According to r2SCAN, a Zn atom (bonded to 4 O; 3.15 Å from the defect) at an O vacancy holding one H (charge +1; as H on metal; the missing O was bonded to 1 Ga and 2 Zn; nearest metals Ga at 1.7 Å, Zn at 2.0 Å, Ga at 3.0 Å, Zn at 3.1 Å and Ga at 3.7 Å) in low-density non-crystalline InGaZnO₄ (mass density 5.53 g/cm³) (remark: not checked against measurements; a learned potential made the glass; without the cell's charged background, about 0.2 eV higher per unit of positive charge; with the core hole its sign may differ) has an initial-state Zn 1s core-level shift (CLS) from the mean Zn binding energy in the defect-free film of 0.26 eV and a Zn 1s BE shift (initial state only, same atom, defective minus pristine) of 0.53 eV.

At the r2SCAN level, a Zn atom (bonded to 4 O; 3.47 Å from the defect) at an O vacancy (charge 0; the missing O was bonded to 1 In and 3 Zn; nearest metals In at 1.7 Å, Zn at 1.8 Å, Zn at 1.9 Å, Zn at 2.3 Å and Zn at 3.4 Å) in amorphous In-Zn oxide (In:Zn = 1:3) (remark: not checked against measurements; a learned potential made the glass; with the core hole its sign may differ) shows an initial-state Zn 1s core-level shift (CLS) from the mean Zn binding energy in the defect-free film of 0.17 eV and a Zn 1s BE shift (initial state only, same atom, defective minus pristine) of -0.16 eV.

At the r2SCAN level, a Zn atom (bonded to 5 O; 3.23 Å from the defect) at interstitial H (charge -1; as H on metal; nearest metals In at 1.9 Å, In at 1.9 Å, In at 2.8 Å, Zn at 3.0 Å and Zn at 3.2 Å) in amorphous multicomponent oxide with In, Ga and Zn cations in a mole ratio of 5:1:6 (remark: not checked against measurements; a learned potential made the glass; usually not the lowest form at this charge; without the cell's charged background, about 0.2 eV higher per unit of positive charge; with the core hole its sign may differ) shows an initial-state Zn 1s core-level shift (CLS) from the mean Zn binding energy in the defect-free film of -0.08 eV and a Zn 1s BE shift (initial state only, same atom, defective minus pristine) of 0.24 eV.

At the r2SCAN level, a Zn atom (bonded to 4 O; 3.77 Å from the defect) at an O vacancy (charge +2; the missing O was bonded to 2 Ga and 1 Zn; nearest metals Ga at 2.1 Å, Zn at 2.4 Å, Zn at 3.1 Å, Ga at 3.2 Å and Zn at 3.5 Å) in amorphous In-Ga-Zn oxide (In:Ga:Zn = 1:1:2) (remark: not checked against measurements; a learned potential made the glass; without the cell's charged background, about 0.2 eV higher per unit of positive charge; with the core hole its sign may differ) shows an initial-state Zn 1s core-level shift (CLS) from the mean Zn binding energy in the defect-free film of -0.64 eV and a Zn 1s BE shift (initial state only, same atom, defective minus pristine) of -0.04 eV.

At the r2SCAN level, a Zn atom (bonded to 4 O; 3.92 Å from the defect) at an O vacancy holding one H (charge +1; as H on metal; the missing O was bonded to 3 In and 1 Zn; nearest metals Zn at 1.7 Å, In at 2.2 Å, In at 2.5 Å, In at 2.6 Å and In at 3.4 Å) in amorphous multicomponent oxide with In, Ga and Zn cations in a mole ratio of 3:1:2 (remark: not checked against measurements; a learned potential made the glass; includes a lasting rearrangement of the glass; without the cell's charged background, about 0.2 eV higher per unit of positive charge; with the core hole its sign may differ) shows an initial-state Zn 1s core-level shift (CLS) from the mean Zn binding energy in the defect-free film of 0.20 eV and a Zn 1s BE shift (initial state only, same atom, defective minus pristine) of 0.05 eV.